Simulation summary

| formula | system | theory | remark | s-orbital spin population in the atom's PAW sphere [electrons] | spin-up minus spin-down p occupancy of the atom's PAW sphere [electrons] | local d spin magnetization in the PAW sphere [electrons] |
|---|---|---|---|---|---|---|
| a-InGaZnO₄ (cooling rate 270 K/ps) | Zn atom (neighbours O at 1.86, 1.88 and 2.00 Å; nearest metal In at 2.82 Å; 4.59 Å from the defect) at an O vacancy holding one H (charge 0; as H on metal; the missing O was bonded to 1 In and 2 Ga; nearest metals Ga at 1.7 Å, Ga at 1.7 Å, Zn at 2.9 Å, In at 3.4 Å and Zn at 3.5 Å) | HSE06 on r2SCAN geometries | a learned potential made the glass; this form is never the stable one in HSE06 | 0.023 | 0.044 | 0.018 |